First-principles data

Formula; Space group; Theory; E_CBM − E_pin for n-type doping [eV]; Fermi-level limit for hole doping, measured upward from the top of the valence band [eV]
AgCuHgSnTe4; I-4; the study of doping limits (r2SCAN+rVV10, against HSE06's band edges); -0.09; 0.02